Compound	Space group	Case	Functional	Result
monoclinic ordered GeS0.5Te0.5	#6	(100)-plane biaxial strain: +1.6%	PET-OMat-S (machine-learned potential)	strain energy E_s 1.636 meV/atom; average in-plane stress (tensile positive) 0.594 GPa
cubic ScPtCdAl	#216	-	GGA-PBEsol	heat of formation -0.56 eV atom⁻¹